Simulation summary

Q: What does PBEsol on rescaled r²SCAN geometries give for a free-standing 0.84 nm thick (001) film of NiSi (Pnma) (12 atomic layers, both faces Si-terminated and cut 0.59 Å above the next Ni layer, with 5.9 Cl atoms/nm² adsorbed in an ordered layer on the top face) (remark: not checked against measurements)?
A: The adsorption energy per Cl atom (against ½ Cl2, negative if bound, without zero-point energy) is -2.27 eV.

Q: What does r²SCAN + T-matrix and Boltzmann transport give for a magnesium atom occupying a zinc lattice site in rhombohedral ZnInGaO4 (#160) (ordered structure, neutral defects, concentration 1 × 10²⁰ cm⁻³, directionally averaged) (remark: this method missed its lab check; the real, disordered material conducts heat much less well)?
A: The lattice thermal conductivity at 300 K (with only the defect's mass change) is 23.6 W/(m K) and the lattice thermal conductivity at 300 K (with only the defect's force-constant change) is 24.5 W/(m K).

Task: estimate the HSE06-D3(BJ)//r²SCAN+rVV10 result for the reaction HfI* + F* + SiI4(g) → HfI2* + SiFI3(g) at a top Hf atom (originally bonded to 5 F and 1 O) on amorphous HfO2 with 6.7 F per nm² (1.19 nm² cell) (remark: not checked against measurements; a state may be metastable; one patch of a glass that a learned potential made; the surface is metastable, as it has a lower form).
Answer: reaction energy of the ligand's uptake -0.15 eV

Q: What does r2SCAN give for F on O's site in amorphous In-Zn oxide (In:Zn = 1:5) (at an O site originally bonded to Zn at 2.02 Å, Zn at 2.04 Å, Zn at 2.05 Å, In at 2.30 Å, Fermi level at the conduction band minimum, against ½F2 and ½O2) (remark: a learned potential made the glass; not checked against measurements; one site in one model)?
A: The formation energy (charge +1) is -1.21 eV.

Q: What does harmonic transition-state theory on rev-vdW-DF2 give for Si2H6(ads) → 2 SiH3(ads) on Rh(111) with 9.9 preadsorbed Si atoms per nm² (supercell area of 1.01 nm²) (remark: this method missed its lab check on clean surfaces' barriers)?
A: The log10 of the forward rate constant in s⁻¹ (200 °C) is 6.1, the log10 of the forward rate constant in s⁻¹ (300 °C) is 7.0, the log10 of the forward rate constant in s⁻¹ (400 °C) is 7.6, the log10 of the backward rate constant in s⁻¹ (300 °C, per site at unit coverages) is -3.6 and the log10 of the reaction probability per collision from the gas (300 °C) is -5.0.

Q: What does optB86b-vdW give for a 180°-twisted SnS2 bilayer with AbC CbA stacking (under -2% biaxial strain, stacking listed bottom to top, anions in uppercase) (remark: not checked against measurements; sensitive to the choice of valence shells)?
A: The energy relative to AbC AcB stacking is 74.51 meV per unit cell and the interlayer spacing between the facing atomic planes is 3.673 Å.

Q: What does vdW-DF2 give for NMe3 adsorbed on Mo(110), with half a layer of O in threefold hollows (2×1) (0.89 intact molecules per nm²) (remark: not checked against measurements)?
A: The adsorption energy (negative if bound) is -0.77 eV.

Q: What does B3LYP-D4/C-PCM give for the third transition state for Si–N bond breaking in silicon nitride wet etching by aqueous HF2⁻ (cluster model SiF3-NHSi(OH)3) (3 further explicit waters, etchant at 1 mol/L, associative path; at this point: Si-O forms)?
A: The Si-N distance (bond to the leaving group) is 1.930 Å, the magnitude of the imaginary frequency is 89 cm-1, the Si-O distance (forming bond) is 3.195 Å and the angle between the forming bond and the bond to the leaving group is 89 degrees.

Task: estimate the PBEsol (partly with r²SCAN force constants) + T-matrix and Boltzmann transport result for an indium atom occupying a carbon lattice site in 4H-SiC (4H, C(h) site, charge state +1, 2 unpaired electrons, free-carrier scattering neglected, defect concentration 1×10²⁰ cm⁻³, directionally averaged) (remark: the same calculation in r2SCAN missed its lab check on dopants that give free carriers; the defect's scattering is probably a little low; leaves out scattering by the defect's spin or reorientation; from a small supercell, whose images affect the defect strongly; sensitive to a small gap between the defect's levels).
Answer: lattice thermal conductivity at 300 K (free paths limited by boundaries to 20 nm) 21.8 W/(m K), lattice thermal conductivity at 300 K (free paths limited by boundaries to 100 nm) 41.7 W/(m K) and lattice thermal conductivity at 300 K (free paths limited by boundaries to 1000 nm) 62.8 W/(m K)

Task: estimate the LAK on r²SCAN geometries result for an In atom (bonded to 4 O; to 5 O without the defect; 2.75 Å from the defect) at an O vacancy holding two H (charge +2; as one H on metal and a hydroxyl; the missing O was bonded to 4 In; nearest metals In at 2.0 Å, In at 2.1 Å, In at 2.7 Å, In at 2.8 Å and In at 3.8 Å) in a-In2O3 (remark: such values missed their lab check, which had only other elements; a learned potential made the glass).
Answer: quadrupole coupling C_Q of ¹¹⁵In 253 MHz

Q: What does r2SCAN give for Mo on Ag's site at the intrinsic stacking fault on (111) in Ag (Fm-3m) (remark: not checked against measurements)?
A: The segregation energy (on the site nearest the fault plane, negative if bound) is 0.022 eV and the segregation energy (on the lowest site near the fault, negative if bound) is 0.002 eV.

Q: What does r²SCAN+rVV10 give for a freestanding 6-cation-layer (100) slab cleaved from bulk C2/m β-Ga2O3 (indexed using lattice parameters 12.2, 3.0 and 5.8 Å, 2×1 simulation cell, 2 HF per 35 Å² added to each of the two surfaces) (remark: not checked against measurements; sensitive to the arrangement of H; the k-mesh can miss a band edge)?
A: The electron affinity (from the bulk band edge, mean of both faces) is 4.69 eV.